First-principles data

DFT-r2SCAN run on EuBi2O4I (P4/mmm, No. 123), T/K = 300 finished: median speed (heat carriers along the worst direction) = 1.5 km/s, median lifetime (heat carriers along the worst direction) = 40 ps
r2SCAN+rVV10 run on CsTbZnSe3 (Cmcm, No. 63), T/K = 600 finished: median speed (heat carriers along the best direction) = 1.3 km/s, median lifetime (heat carriers along the best direction) = 4.2 ps
r2SCAN+rVV10 run on Sr2ZnSbP (P21/m), at 300 K finished: median speed (heat carriers along the worst direction) = 1.3 km/s, median lifetime (heat carriers along the worst direction) = 12 ps
DFT-r2SCAN run on NaLiNb2Se4 (P-3m1, No. 164), T/K = 300 finished: median speed (heat carriers along the best direction) = 2.1 km/s, median lifetime (heat carriers along the best direction) = 12 ps
r2SCAN+U run on CoP2O6 (C2/c), at 600 K finished: median speed (heat carriers along the best direction) = 2.7 km/s, median lifetime (heat carriers along the best direction) = 0.65 ps
r2SCAN+U run on NaMnO2 (Pmmn), at 600 K finished: median speed (heat carriers along the best direction) = 3.5 km/s, median lifetime (heat carriers along the best direction) = 1.0 ps
DFT-r2SCAN run on BiMg2IrO8 (Cmmm), at 600 K finished: median speed (heat carriers along the worst direction) = 1.9 km/s, median lifetime (heat carriers along the worst direction) = 9.0 ps
DFT-r2SCAN run on shirokshinite (KNaMg2Si4O10F2), T/K = 600 finished: median speed (heat carriers along the worst direction) = 2.1 km/s, median lifetime (heat carriers along the worst direction) = 3.1 ps
DFT-r2SCAN run on beta-Y2NCl3, T/K = 600 finished: median speed (heat carriers along the worst direction) = 1.2 km/s, median lifetime (heat carriers along the worst direction) = 7.0 ps
r2SCAN+rVV10 run on K2NaGaP2 (Ibam, No. 72), T/K = 300 finished: median speed (heat carriers along the best direction) = 1.9 km/s, median lifetime (heat carriers along the best direction) = 7.2 ps
r2SCAN+U run on gamma-manganese oxyhydroxide (P21/c, No. 14), T/K = 600 finished: median speed (heat carriers along the best direction) = 3.8 km/s, median lifetime (heat carriers along the best direction) = 2.9 ps
r2SCAN+rVV10 run on PtSnS4 (P2/m, No. 10), T/K = 300 finished: median speed (heat carriers along the best direction) = 2.8 km/s, median lifetime (heat carriers along the best direction) = 28 ps